First-principles data

HSE06 predicts that tetragonal aluminum gallium selenide (AlGaSe₅) (I4̄, no. 82) (P = 1 GPa) has a calculated band gap of 2.38 eV.